According to r²SCAN+U, monoclinic Ce$_2$AlVO$_6$ (P2$_1$/c) has a formation energy of -3.46 eV per atom. At the DFT (r2SCAN) level, CeNd2PmN4 (P2/m) shows a formation energy of -1.65 eV per atom. At the r²SCAN+rVV10 level, tetragonal CsTlPo$_2$ (I4/mcm) shows a formation energy of -0.56 eV per atom. According to r²SCAN+rVV10, rhombohedral CeBr$_2$F (R3m) has a formation energy of -2.95 eV per atom. At the DFT (r2SCAN) level, orthorhombic CaZnP$_{14}$ (Pnma) shows a formation energy of -0.26 eV per atom. According to r²SCAN+U+rVV10, monoclinic KNiPdBr$_6$ (C2) has a formation energy of -0.77 eV per atom. According to DFT (r2SCAN), orthorhombic SrSc$_4$O$_6$ (Cmcm) has a formation energy of -3.43 eV per atom. At the DFT (r2SCAN) level, Rh3InGa2 (P4/mmm) shows a formation energy of -0.66 eV per atom.